formula & system & method & remark & result \\
\hline
amorphous SiO2 of low density & reaction Si-O + HF → Si-F + H-O of one molecule with one Si-O bond, at one 1.62 Å bond picked as typical, with the attacked Si bonded to 4 O, and the leaving O to 2 Si at an angle of 129° to the bond & r2SCAN on r2SCAN+rVV10 geometries & barely checked against measurements; the glass is a bond-switching model; probably about 0.2 eV too low, to judge by coupled cluster on molecules & E(TS) − E(free molecule) − E(empty glass) 0.99 eV; activation energy E$_{a}$ from the lowest-energy pre-reaction state at the bond 1.32 eV \\
InGaZnO$_{4}$ in the amorphous phase & O atom (bonded to 1 Ga and 2 Zn; 3.16 Å from the defect) at interstitial H (charge -1; as a hydroxyl; nearest metals Ga at 2.6 Å, Zn at 2.6 Å, Zn at 2.7 Å, In at 3.0 Å and Ga at 3.2 Å) & LAK on r2SCAN geometries & such values missed their lab check; a learned potential made the glass; it may ionize in a larger cell; metals trap two of the electrons, and in HSE06 such forms are almost never as stable as charge +1; includes a lasting rearrangement of the glass & nuclear quadrupole coupling constant C_Q of ¹⁷O 4.30 MHz \\
Ni(tmeda)Cl2 adsorbed on Ni/Si-terminated NiSi(111) precovered with 2.6 H per nm² & 1.54 nm² cell, tmeda: tetramethylethylenediamine & r2SCAN+rVV10//rev-vdW-DF2 & the same calculation in rev-vdW-DF2 missed its lab check on clean surfaces; an adsorbed state may be short-lived; it may split as it lands; may be bound too weakly, as this method favours another spin; it binds differently on the clean surface & adsorption energy difference from the bare surface (positive if weaker) 0.45 eV \\
S at the (11-21)[1-100] symmetric tilt grain boundary in hcp Ru & substituting for Ru, 1.19 solute atoms per nm² & r2SCAN + Landauer transport & this method missed its lab check on pure metals' clean boundaries; may not be converged & ΔRA relative to the clean boundary 0.127 fΩ m²; areal resistance 0.523 fΩ m²; mean electron reflection probability 45.0 %; Landauer conductance per unit area 0.8611 ×10¹⁵ S/m² \\